DFT results

At the r²SCAN level, molybdenum tungsten oxide (MoWO6) (space group P4mm) shows a formation enthalpy of -2.18 eV per atom.
According to GGA-PBE, Nb2GeSe (space group Imm2) has a formation enthalpy of -0.52 eV per atom.
At the PET-OMat-S (machine-learned potential) level, cadmium mercury zinc telluride (CdHg2Zn2Te5) (space group Cm) shows a formation enthalpy of -0.34 eV per atom.
At the r2SCAN+rVV10 level, RuNiGe2 (space group P21) shows a formation enthalpy of -0.26 eV per atom.
At the GGA-PBE level, MoWMn2Co4P4 (space group Pm) (remark: doubtful: it includes the strain energy of another functional's geometry) shows a formation enthalpy of -0.57 eV per atom.
According to DFT-LDA, a nanosheet of In6TeS5 (remark: doubtful: it includes the strain energy of another functional's geometry) has a formation enthalpy of -0.50 eV per atom.
According to revPBE, CdZnPF (space group P-6m2) (remark: doubtful: it includes the strain energy of another functional's geometry) has a formation enthalpy of -0.81 eV per atom.
At the DFT-LDA level, GeIn2Te4 (space group R3m) shows a formation enthalpy of -0.23 eV per atom.
According to r²SCAN, Al2AsN (space group Cm) has a formation enthalpy of -0.74 eV per atom.
According to GGA-PBEsol, rutile TiO2 (remark: doubtful: it includes the strain energy of another functional's geometry) has a formation enthalpy of -3.08 eV per atom. As measured, it has a formation enthalpy of -945 kJ/mol (rutile, 298 K).
According to DFT-LDA, Ga6TeSe3S2 (space group Cm) (remark: doubtful: it includes the strain energy of another functional's geometry) has a formation enthalpy of -0.57 eV per atom.
According to GGA-PBEsol, Pt2Cd3InZn2 (space group I4mm) has a formation enthalpy of -0.16 eV per atom.
At the PET-OMAD-S (machine-learned potential) level, intermetallic Ti2AgCu (space group P4mm) shows a formation enthalpy of -0.10 eV per atom.
At the PET-OMat-S (machine-learned potential) level, tantalum niobium nitride (TaNb4N5) (space group Amm2) shows a formation enthalpy of -1.16 eV per atom.
According to GGA-PBEsol, beta-Ge3N4 (space group P6_3/m) (remark: doubtful: it includes the strain energy of another functional's geometry) has a formation enthalpy of -0.20 eV per atom. When Ge3N4 (phase not stated) is measured, the formation enthalpy is -61.9 kJ/mol (298 K).
According to optB86b-vdW, a nanosheet of indium gallium selenide (InGaSe2) (space group P6_3mc) (1 layer) (remark: doubtful: it includes the strain energy of another functional's geometry) has a formation enthalpy of -0.44 eV per atom.
At the RPBE level, Li3In (space group Fm-3m) (remark: doubtful: it includes the strain energy of another functional's geometry) shows a formation enthalpy of -0.24 eV per atom.
According to GGA-PBEsol, Ga2AsCl (space group Pmn2_1) has a formation enthalpy of -0.29 eV per atom.
At the vdW-DF-cx level, titanium tin selenide (TiSnSe4) (space group C2/m) (remark: doubtful: it includes the strain energy of another functional's geometry) shows a formation enthalpy of -0.70 eV per atom.
At the GGA-PBEsol level, Ru2NbVO8 (space group Immm) shows a formation enthalpy of -1.82 eV per atom.
According to PET-OMat-S (machine-learned potential), Pt2Ge3 (space group Pnma) has a formation enthalpy of -0.41 eV per atom.
According to GGA-PBE, Fe2AlO4 spinel (space group Fd-3m) (remark: doubtful: it includes the strain energy of another functional's geometry) has a formation enthalpy of -1.79 eV per atom.
According to LAK, Zn4SeS3 (space group P-43m) (remark: doubtful: it includes the strain energy of another functional's geometry) has a formation enthalpy of -1.04 eV per atom.
At the SCAN level, α-quartz SiO2 (space group P3_121) (remark: doubtful: it includes the strain energy of another functional's geometry) shows a formation enthalpy of -3.09 eV per atom. In the lab, SiO2 (P3121) shows a formation enthalpy of -910.7 kJ/mol, or -3.146 eV/atom (alpha quartz, single crystal, 298.15 K).